First-principles data

| formula | symmetry | functional | result |
|---|---|---|---|
| K3Sc2MoO6 | C2/m | r²SCAN+U shifted to the HSE06 gap | static refractive index n(0) 1.99; high-frequency dielectric constant 3.95; index of refraction at 589 nm 2.04; long-wavelength birefringence 0.102; birefringence (λ = 589 nm) 0.118; Vd 23 |
| ordered CuAlTe0.5S1.5 | C2 | r²SCAN shifted to the HSE06 gap | static refractive index n(0) 2.51; high-frequency dielectric constant 6.29; index of refraction at 589 nm 2.67; long-wavelength birefringence 0.023; birefringence (λ = 589 nm) 0.034; energy at which direct absorption first reaches 1 per micrometre 2.58 eV |
| RbCa2CeCl8 | P2/m | r²SCAN+U shifted to the HSE06 gap | static refractive index n(0) 1.57; high-frequency dielectric constant 2.48; index of refraction at 589 nm 1.59; long-wavelength birefringence 0.026; birefringence (λ = 589 nm) 0.027; Vd 61 |
| K6NpO6 | R-3 | r²SCAN shifted to the HSE06 gap | static refractive index n(0) 1.72; high-frequency dielectric constant 2.95; index of refraction at 589 nm 1.75; long-wavelength birefringence 0.010; birefringence (λ = 589 nm) 0.011; Vd 34 |
| Y2Ag2NpS6 | C2/m | r²SCAN shifted to the HSE06 gap | static refractive index n(0) 2.45; high-frequency dielectric constant 5.99; index of refraction at 589 nm 2.64; long-wavelength birefringence 0.118; birefringence (λ = 589 nm) 0.126; energy at which direct absorption first reaches 1 per micrometre 2.38 eV |
| Ga6Cr4Se15 | Cm | r²SCAN shifted to the HSE06 gap | static refractive index n(0) 3.12; high-frequency dielectric constant 9.70; index of refraction at 589 nm 3.29; long-wavelength birefringence 0.348; birefringence (λ = 589 nm) 0.363; energy at which direct absorption first reaches 1 per micrometre 0.78 eV |
| C12H6N4O2S2 | P21/c | r²SCAN+rVV10 shifted to the HSE06 gap | static refractive index n(0) 2.01; high-frequency dielectric constant 4.04; index of refraction at 589 nm 2.19; long-wavelength birefringence 0.758; birefringence (λ = 589 nm) 1.061; Vd 4.3 |
| ordered Sr0.75Ca0.25Se | P4/mmm | r²SCAN+rVV10 shifted to the HSE06 gap | static refractive index n(0) 2.19; high-frequency dielectric constant 4.81; index of refraction at 589 nm 2.30; long-wavelength birefringence 0.002; birefringence (λ = 589 nm) 0.002; Vd 15 |
| Na2PbPuF8 | Pmmm | r²SCAN shifted to the HSE06 gap | static refractive index n(0) 1.62; high-frequency dielectric constant 2.64; index of refraction at 589 nm 1.67; long-wavelength birefringence 0.047; birefringence (λ = 589 nm) 0.091; energy at which direct absorption first reaches 1 per micrometre 2.52 eV |
| Sr3GeS4 | Pmm2 | r²SCAN+rVV10 shifted to the HSE06 gap | static refractive index n(0) 2.47; high-frequency dielectric constant 6.08; index of refraction at 589 nm 2.62; long-wavelength birefringence 0.226; birefringence (λ = 589 nm) 0.592; energy at which direct absorption first reaches 1 per micrometre 1.86 eV |
| NaLiReF6 | P-31c | r²SCAN shifted to the HSE06 gap | static refractive index n(0) 1.50; high-frequency dielectric constant 2.24; index of refraction at 589 nm 1.51; long-wavelength birefringence 0.027; birefringence (λ = 589 nm) 0.028; Vd 70 |
| CuSeO3 | P21/c | r²SCAN shifted to the HSE06 gap | static refractive index n(0) 1.95; high-frequency dielectric constant 3.80; index of refraction at 589 nm 2.01; long-wavelength birefringence 0.088; birefringence (λ = 589 nm) 0.098; Vd 20 |